crystal & symmetry & system & theory & remark & result & measured \\
\hline
NaAlSi(100) surface & P4/nmm & 16.4 Å thick film & DFT (r2SCAN) & doubtful: so small a gap may close between the k-points & calculated E$_g$ 0.05 eV & bulk NaAlSi (P4/nmm): band gap = 0 eV (a metal, no gap) \\
InGaSe2 & P63mc & sheet, 3 layers & HSE06@PBE & doubtful & conduction band minimum below the vacuum level 4.66 eV & - \\
Y$_2$Sc$_3$N$_5$ & Immm & - & PET-MAD-S 1.6 (machine-learned potential) & - & bulk elastic modulus 167 GPa & - \\
ordered Sr$_{0.625}$Ca$_{0.375}$ & I4/mmm & substitutional lanthanum on the calcium site (next to 2 Ca and 10 Sr), 1 out of 12 & DFT (PBE) & - & N(E) within ~0.4 eV of E$_F$ 1.341 states/eV per atom & - \\
Al$_2$CTe(11$\bar{2}$0) surface & R3m & 7.3 Å thick film & HSE06@PBE & - & conduction band minimum below the vacuum level 3.57 eV & - \\
AsSbSTe$_2$ & R3m & substitutional selenium on the sulfur site, 1 out of 7 & optB88-vdW & - & substitution energy 0.09 eV & - \\
SnSSe & P2/m & sheet, 5L & PBE+D3(BJ) & - & cleaving energy 0.35 J/m² & - \\
AuCu$_4$Al$_5$ & Cm & - & DFT (PBEsol) & - & N(E) within ~0.2 eV of E$_F$ 0.222 states/eV per atom & - \\